With r2SCAN+rVV10 with HSE06 band edges, we obtain for monolayer MoTe2 on NbN(100) (remark: this method failed a lab check: a barrier's change between two contacts, against spectra) a Φ_Bn of 0.266 eV and a Φ_Bp of 1.11 eV.
Calculations on the CsCl-type HoHg(110)/rhombohedral Al2O3(01-12) interface with r2SCAN+rVV10 with HSE06 band edges (remark: this method failed a lab check: a barrier's change between two metals on one substrate; 4f levels left out) yield a Φ_Bn of 3.15 eV and a Φ_Bp of 5.05 eV.
Calculations on the orthorhombic Cu3Sn(001)/rock-salt MgO(100) interface with r2SCAN+rVV10 with HSE06 band edges (remark: this method failed a lab check: a barrier's change between two metals on one substrate) yield a Φ_Bn of 3.83 eV and a Φ_Bp of 2.86 eV.
Calculations on Y3Ge5 on ZnS(001) with r2SCAN with HSE06 band edges (remark: this method failed a lab check: a barrier's change between two contacts on one III–V crystal; this method failed a lab check: a barrier's change between two nitrides or other such compounds on Si or Ge) yield a Φ_Bn of 0.643 eV and a Φ_Bp of 2.72 eV.
Calculations on 1L-GaS in contact with Tl(0001) with r2SCAN+rVV10 with HSE06 band edges (remark: this method failed a lab check: a barrier's change between two contacts, against spectra) yield a Φ_Bn of 0.314 eV and a Φ_Bp of 2.96 eV.
With r2SCAN with HSE06 band edges, we obtain for Al/BeTe(001) (remark: this method failed a lab check: a barrier's change between two contacts on one III–V crystal; this method failed a lab check: a barrier's change between two nitrides or other such compounds on Si or Ge) a Φ_Bn of 1.41 eV and a Φ_Bp of 1.00 eV.
With r2SCAN with HSE06 band edges, we obtain for VN/InAs(100) (remark: this method failed a lab check: a barrier's change between two contacts on one III–V crystal; this method failed a lab check: a barrier's change between two nitrides or other such compounds on Si or Ge) a Φ_Bn of -0.464 eV and a Φ_Bp of 0.713 eV.
With r2SCAN+rVV10 with HSE06 band edges, we obtain for the body-centered tetragonal In(001)/orthorhombic BiVO4(010) interface (remark: this method failed a lab check: a barrier's change between two metals on one substrate) a Φ_Bn of 0.315 eV and a Φ_Bp of 3.23 eV.
Calculations on the tetragonal Ba2Nb5O9(001)/orthorhombic Zn2SnO4(010) [spinel (110)] interface with r2SCAN+rVV10 with HSE06 band edges (remark: this method failed a lab check: a barrier's change between two metals on one substrate) yield a Φ_Bn of 0.119 eV and a Φ_Bp of 2.70 eV.
With r2SCAN with HSE06 band edges, we obtain for Gd3Si5/BeTe(110) (remark: this method failed a lab check: a barrier's change between two contacts on one III–V crystal; this method failed a lab check: a barrier's change between two nitrides or other such compounds on Si or Ge; 4f levels left out) a Φ_Bn of 1.53 eV and a Φ_Bp of 0.883 eV.
Calculations on Eu on AlGaSb2(110) with r2SCAN with HSE06 band edges (remark: this method failed a lab check: a barrier's change between two contacts on one III–V crystal; this method failed a lab check: a barrier's change between two nitrides or other such compounds on Si or Ge) yield a Φ_Bn of 0.261 eV and a Φ_Bp of 0.587 eV.
Calculations on the hexagonal LaCu2(10-11)/cubic NaCl(100) interface with r2SCAN+rVV10 with HSE06 band edges (remark: this method failed a lab check: a barrier's change between two metals on one substrate) yield a Φ_Bn of 1.51 eV and a Φ_Bp of 5.18 eV.
With r2SCAN+rVV10 with HSE06 band edges, we obtain for Nb(110) on MgAl2O4(001) (spinel structure) a Φ_Bn of 2.59 eV.
With r2SCAN+rVV10 with HSE06 band edges, we obtain for Pm-3m SrHg(110) on Fm-3m NaCl(110), fit 3 (remark: this method failed a lab check: a barrier's change between two metals on one substrate) a Φ_Bn of 0.960 eV and a Φ_Bp of 5.73 eV.
Calculations on the hexagonal Ho(10-11)/fluorite CaF2(111) interface with r2SCAN+rVV10 with HSE06 band edges (remark: this method failed a lab check: a barrier's change between two metals on one substrate; 4f levels left out) yield a Φ_Bn of 1.81 eV and a Φ_Bp of 7.68 eV.
With r2SCAN+rVV10 with HSE06 band edges, we obtain for Pm-3m NiAl(110) on Pm-3m BaZrO3(100) (remark: this method failed a lab check: a barrier's change between two metals on one substrate) a Φ_Bn of 1.16 eV and a Φ_Bp of 3.52 eV.